Simulation summary

Crystal  Method  Result
Ge jump along the Si3+–O–Si4+ linkage in SiO2/Si(110) interface model D (across site 28, Si–O–Si bond angle of 158°)  HSE06 (CP2K, on relaxed structures)  formation energy with the atom's chemical potential taken in crystalline Si 4.30 eV; E_final − E_initial for the jump -0.185 eV
P hopping along Si²⁺-O-Si²⁺ at a thick Si(001)/SiO2 interface, model D (across 19: Si-O-Si 147°) at +0.5% strain  HSE06 (CP2K, on a learned potential's structure)  formation energy with the atom's chemical potential taken in crystalline Si 2.56 eV; E_final − E_initial for the jump 0.129 eV
As hopping along Si⁰-Si³⁺-O at a rough Si(001)/SiO2 interface (entry 1: Si-Si 2.35 Å, Si-O-Si 115°)  PET-MAD (a learned potential)  formation energy with the atom's chemical potential taken in crystalline Si 2.03 eV; E_final − E_initial for the jump 2.98 eV
Si diffusion via the O–Si⁴⁺–O path at the -5.0%-strained SiO2/Si(001) interface (model A, hop around site 4, ∠Si–O–Si = 126° and 162°)  PET-MAD (a learned potential)  formation energy with the atom's chemical potential taken in crystalline Si 3.38 eV; E_final − E_initial for the jump 1.43 eV
carbon migrating in amorphous SiO2 model C along the 125° Si⁴⁺-O-Si⁴⁺ bridge at site 10  PET-MAD (a learned potential)  formation energy with the atom's chemical potential taken in crystalline Si 4.81 eV; E_m 0.649 eV
Pb hop via Si³⁺-O-Si⁴⁺ at the Si(110)–SiO2 interface (model A, crossing site 18, ∠Si-O-Si = 143°, ε = -0.1%)  PET-MAD (a learned potential)  formation energy with the atom's chemical potential taken in crystalline Si 1.84 eV; E_final − E_initial for the jump 0.0245 eV